Calculated properties

Calculations on C_O–Mg_Hf in monoclinic hafnium(IV) oxide with HSE06 (remark: the host may rearrange around C_O–Mg_Hf(+4); C_O–Mg_Hf(+4) may not be converged) yield a metastable E(+3/+4) - E_VBM of 3.40 eV and a metastable E_CBM - E(+3/+4) of 2.29 eV.